Calculated properties

At the r2SCAN level, fluorite cadmium difluoride (Fm-3m) (at 8 GPa) shows an electron effective mass m* of 0.40 m0. As measured, CdF2 (Fm-3m) at ambient pressure has an electron mass of 0.4 m_e.

At the r2SCAN level, Ga5ScN6 (R3) shows an electron effective mass m* of 0.22 m0.

At the PBEsol level, ScInN2 (C2/m) shows an electron effective mass m* of 0.17 m0.

At the LDA level, WMoTe4 (P-6m2) shows an electron effective mass m* of 0.46 m0.

According to rev-vdW-DF2, h-boron nitride has an electron effective mass m* of 0.52 m0.

At the WC level, Tl3AsS3 (R3m) ([0001], [11-20] shear strain component = +2.25%) shows an electron effective mass m* of 0.30 m0.

According to PBEsol, Pb3O4 (P42/mbc) (+2% uniaxial strain along [100], other dimensions held) has an electron effective mass m* of 0.38 m0.

At the LDA level, La2GaAlSe6 (C2/m) (remark: doubtful: the gap is so narrow that the bands may be inverted) shows an electron effective mass m* of 0.24 m0.

According to r2SCAN, InAlO3 (R3) has an electron effective mass m* of 0.29 m0.

According to PBEsol, rubidium chloride (RbCl) (Pm-3m) has an electron effective mass m* of 0.36 m0. Experiment gives RbCl (rock salt, Fm-3m) an electron mass of 1.04 m_e (polaron mass).

According to r2SCAN, Li4GeCO6 (C2) (at 16 GPa) (remark: doubtful) has an electron effective mass m* of 1.60 m0.

At the PBEsol level, Ga3PAs2 (Pmm2) (+2% biaxial strain in the (100) plane) shows an electron effective mass m* of 0.04 m0.

According to LAK, cadmium metavanadate (CdV2O6) (C2/m) (keeping the ZnV2O6 lattice) has an electron effective mass m* of 7.19 m0.

At the r2SCAN level, ScCdInO4 (R3m) (at 7.5 GPa) shows an electron effective mass m* of 0.29 m0.

According to PBEsol, Na2Zn2O3 (P43212) has an electron effective mass m* of 0.24 m0.

At the GFN1-xTB (tight binding) level, GeSi11 (P-4m2) (remark: doubtful) shows an electron effective mass m* of 0.36 m0.